DFT results

Crystal  System  Functional  Remark  Result
amorphous InGaZnO4 with a low mass density of 5.24 g cm⁻³  O atom (bonded to 3 In and 1 Zn at 2.02 to 2.22 Å), defect-free, melt-quenched sample 2  r²SCAN  such values missed their lab check; a learned potential made the glass  ¹⁷O quadrupolar coupling constant C_Q 1.80 MHz; η (EFG) 0.23
amorphous 4:2:3 indium-gallium-zinc oxide  O atom (bonded to 2 In and 1 Zn; to 3 In and 1 Zn without the defect; 3.25 Å from the defect) at interstitial H (charge -1; as H on metal; nearest metals In at 1.8 Å, Zn at 1.8 Å, Ga at 2.8 Å, In at 2.9 Å and Zn at 3.0 Å)  r²SCAN  such values missed their lab check; a learned potential made the glass; usually not the lowest form at this charge  ¹⁷O quadrupolar coupling constant C_Q 2.33 MHz; η (EFG) 0.83
amorphous 1:1:2 indium-gallium-zinc oxide  O atom (bonded to 2 In and 1 Ga at 1.85 to 2.22 Å), defect-free, melt-quenched sample 5  HSE06 on r2SCAN geometries  such values missed their lab check; a learned potential made the glass  ¹⁷O quadrupolar coupling constant C_Q 6.03 MHz
amorphous GaZnO_x (Ga/Zn = 5/1)  O atom (bonded to 3 Ga at 1.83 to 1.89 Å), defect-free, melt-quenched sample 1  HSE06 on r2SCAN geometries  such values missed their lab check; a learned potential made the glass  ¹⁷O quadrupolar coupling constant C_Q 4.93 MHz